Computed values

Task: estimate the PBE result for tetragonal HfO2 (pressurized to 10 GPa).
Answer: ⟨ε∞⟩ 5.072
In the lab, HfO2 (phase not stated) at ambient pressure shows an electronic permittivity of 4 (from refractive index squared).